Mg3BN3 (space group P4/mmm), +1.5% biaxial strain in the (001) plane | rMS-RPBEl | strain energy 3.553 meV per atom | half-trace of the in-plane stress tensor (compression negative) 3.674 GPa
BaCu2GeS4 (space group P3121), +1.6% equibiaxial strain in (0001), other strain components zero | r2SCAN meta-GGA | strain energy 4.758 meV per atom | half-trace of the in-plane stress tensor (compression negative) 2.115 GPa
MgBeSn2P2As2 (space group P1), +3% equibiaxial strain in (001), other strain components zero | PET-OMat-S (machine-learned potential) | strain energy 16.03 meV per atom | half-trace of the in-plane stress tensor (compression negative) 3.335 GPa
WMoS4 (space group P-6m2), uniaxial strain ∥ [11-20]: -3% | rev-vdW-DF2 | strain energy 12.08 meV per atom | σ_uniaxial (tensile > 0) -7.397 GPa